Computed values

We ran TASK on O interstitial near the amorphous Al2O3/amorphous SiO2 interface (depth 3.4 Å in amorphous Al2O3 measured from interface 1, bonds to 1 O and 1 Si in the +1 charge state and to 2 Si in the -2 state) (remark: one site in one model; shallow levels aren't counted; includes a wider rearrangement of the stack; the defect moves or rebonds away from this site; its depth differs with its charge) and found that its stable charge with the Fermi level at the VBM of amorphous Al2O3 is 1 e and its stable charge with the Fermi level at the CBM of amorphous Al2O3 is -2 e.